Simulation summary

tetragonal pentatungsten trisilicide (W₅Si₃) (space group I4/mcm), W_Si, Si site with multiplicity 4 and Wyckoff letter a | RPBE + dilute-defect thermodynamics (remark: not checked against measurements) | low-T effective defect formation energy, E_f^eff, for the on-stoichiometry crystal: 1.29 eV
cubic ruthenium monosilicide (RuSi) (space group Pm3̄m), Va_Si | PBEsol + dilute-defect thermodynamics (remark: not checked against measurements; may not be converged with the cell's size) | low-T effective defect formation energy, E_f^eff, for the on-stoichiometry crystal: 0.78 eV
monoclinic Al₈Mo₃ (space group C2/m), Al_Mo, Wyckoff position 4i of Mo, β = 101° setting | r2SCAN + dilute-defect thermodynamics (remark: not checked against measurements) | low-T effective defect formation energy, E_f^eff, for the on-stoichiometry crystal: 1.98 eV
tetragonal pentamolybdenum trisilicide (Mo₅Si₃) (space group I4/mcm), Mo_Si, Si site with multiplicity 4 and Wyckoff letter a | r2SCAN + dilute-defect thermodynamics (remark: not checked against measurements) | low-T effective defect formation energy, E_f^eff, for the on-stoichiometry crystal: 2.16 eV
cubic nickel disilicide (NiSi₂) (space group Fm3̄m), Ni_Si | RPBE + dilute-defect thermodynamics (remark: not checked against measurements; the real crystal may never be dilute in its defects) | low-T effective defect formation energy, E_f^eff, for the on-stoichiometry crystal: 1.01 eV
cubic Al₂Sc (space group Fd3̄m), Sc_Al | r2SCAN + dilute-defect thermodynamics (remark: not checked against measurements) | low-T effective defect formation energy, E_f^eff, for the on-stoichiometry crystal: 1.59 eV
cubic Mo₃Al (space group Pm3̄n), Mo_Al | PBEsol + dilute-defect thermodynamics (remark: not checked against measurements) | low-T effective defect formation energy, E_f^eff, for the on-stoichiometry crystal: 1.36 eV
orthorhombic yttrium monosilicide (YSi) (space group Cmcm), Yᵢ | r2SCAN + dilute-defect thermodynamics (remark: not checked against measurements) | low-T effective defect formation energy, E_f^eff, for the on-stoichiometry crystal: 6.63 eV
Al3V (space group I4/mmm), interstitial Al, D022 structure | PBEsol + dilute-defect thermodynamics (remark: not checked against measurements; a host atom left its site as it relaxed; may not be converged with the cell's size) | low-T effective defect formation energy, E_f^eff, for the on-stoichiometry crystal: 5.04 eV
HfSi (space group Pnma), Hf vacancy | RPBE + dilute-defect thermodynamics (remark: not checked against measurements) | low-T effective defect formation energy, E_f^eff, for the on-stoichiometry crystal: 1.95 eV
cubic zirconium trialuminide (Al₃Zr) (space group Pm3̄m), Al_Zr | RPBE + dilute-defect thermodynamics (remark: not checked against measurements) | low-T effective defect formation energy, E_f^eff, for the on-stoichiometry crystal: 1.34 eV
cubic cobalt disilicide (CoSi₂) (space group Fm3̄m), Co_Si | r2SCAN + dilute-defect thermodynamics (remark: not checked against measurements) | low-T effective defect formation energy, E_f^eff, for the on-stoichiometry crystal: 2.22 eV
tetragonal titanium trialuminide (Al₃Ti) (space group I4/mmm), Va_Al, 4d Wyckoff site of Al, TiAl3 structure type, Pearson symbol tI8 | RPBE + dilute-defect thermodynamics (remark: not checked against measurements) | low-T effective defect formation energy, E_f^eff, for the on-stoichiometry crystal: 2.38 eV
monoclinic CuAl (space group C2/m), Al_Cu, Cu 2a site, β = 125° | RPBE + dilute-defect thermodynamics (remark: not checked against measurements) | low-T effective defect formation energy, E_f^eff, for the on-stoichiometry crystal: 0.43 eV
cubic scandium trialuminide (Al₃Sc) (space group Pm3̄m), Alᵢ | RPBE + dilute-defect thermodynamics (remark: not checked against measurements) | low-T effective defect formation energy, E_f^eff, for the on-stoichiometry crystal: 2.91 eV
tetragonal Os₂Al₃ (space group I4/mmm), Va_Os | r2SCAN + dilute-defect thermodynamics (remark: not checked against measurements) | low-T effective defect formation energy, E_f^eff, for the on-stoichiometry crystal: 1.82 eV
hexagonal niobium disilicide (NbSi₂) (space group P6₂22), Siᵢ | RPBE + dilute-defect thermodynamics (remark: not checked against measurements) | low-T effective defect formation energy, E_f^eff, for the on-stoichiometry crystal: 3.24 eV
Al2Ti (space group Cmmm), Ti on Al's site, the 2d Al site, with the a axis shorter than b | r2SCAN + dilute-defect thermodynamics (remark: not checked against measurements; it's magnetic in only some functionals) | low-T effective defect formation energy, E_f^eff, for the on-stoichiometry crystal: 1.38 eV
ZrSi (space group Cmcm), off-center Si on Zr's site | PBEsol + dilute-defect thermodynamics (remark: not checked against measurements) | low-T effective defect formation energy, E_f^eff, for the on-stoichiometry crystal: 2.92 eV
LuSi (space group Cmcm), off-center Si on Lu's site | r2SCAN + dilute-defect thermodynamics (remark: not checked against measurements) | low-T effective defect formation energy, E_f^eff, for the on-stoichiometry crystal: 2.89 eV
tetragonal dizirconium silicide (Zr₂Si) (space group I4/mcm), Zrᵢ | r2SCAN + dilute-defect thermodynamics (remark: not checked against measurements) | low-T effective defect formation energy, E_f^eff, for the on-stoichiometry crystal: 6.36 eV
monoclinic AuAl (space group P2₁/m), Va_Al, Al 2e site, nearest neighbor Au at 2.59 Å, β = 92° | r2SCAN + dilute-defect thermodynamics (remark: not checked against measurements) | low-T effective defect formation energy, E_f^eff, for the on-stoichiometry crystal: 0.75 eV
orthorhombic titanium disilicide (TiSi₂) (space group Cmcm), Ti_Si, Si 4c site with nearest-neighbor Si at 2.38 Å | RPBE + dilute-defect thermodynamics (remark: not checked against measurements) | low-T effective defect formation energy, E_f^eff, for the on-stoichiometry crystal: 2.09 eV
Pt2Si (space group I4/mmm), Pt vacancy | r2SCAN + dilute-defect thermodynamics (remark: not checked against measurements) | low-T effective defect formation energy, E_f^eff, for the on-stoichiometry crystal: 1.13 eV
hexagonal palladium silicide (Pd₂Si) (space group P6̄2m), Pd_Si, 2c sublattice of Si | r2SCAN + dilute-defect thermodynamics (remark: not checked against measurements; the crystal distorts easily, so it may depend on the cell; a host atom left its site as it relaxed; may depend on the cell's size) | low-T effective defect formation energy, E_f^eff, for the on-stoichiometry crystal: 1.34 eV
tetragonal ditantalum silicide (Ta₂Si) (space group I4/mcm), Ta_Si | r2SCAN + dilute-defect thermodynamics (remark: not checked against measurements) | low-T effective defect formation energy, E_f^eff, for the on-stoichiometry crystal: 3.64 eV
Ni3Si (space group Pm-3m), Ni on Si's site | PBEsol + dilute-defect thermodynamics (remark: not checked against measurements; it's magnetic in only some functionals) | low-T effective defect formation energy, E_f^eff, for the on-stoichiometry crystal: 1.21 eV
tetragonal Al₃Hf (space group I4/mmm), Va_Al, 4d Wyckoff site of Al, TiAl3 structure type, Pearson symbol tI8 | PBEsol + dilute-defect thermodynamics (remark: not checked against measurements) | low-T effective defect formation energy, E_f^eff, for the on-stoichiometry crystal: 2.65 eV
TaSi2 (space group P6222), Ta vacancy | RPBE + dilute-defect thermodynamics (remark: not checked against measurements) | low-T effective defect formation energy, E_f^eff, for the on-stoichiometry crystal: 1.74 eV
rhombohedral calcium disilicide (CaSi₂) (space group R3̄m), Va_Ca | r2SCAN + dilute-defect thermodynamics (remark: not checked against measurements) | low-T effective defect formation energy, E_f^eff, for the on-stoichiometry crystal: 0.94 eV
tetragonal copper dialuminide (CuAl₂) (space group I4/mcm), Alᵢ, displacing one Cu atom from its lattice site | PBEsol + dilute-defect thermodynamics (remark: not checked against measurements) | low-T effective defect formation energy, E_f^eff, for the on-stoichiometry crystal: 1.56 eV
Al3Y (space group P63/mmc), Al on Y's site | RPBE + dilute-defect thermodynamics (remark: not checked against measurements) | low-T effective defect formation energy, E_f^eff, for the on-stoichiometry crystal: 1.46 eV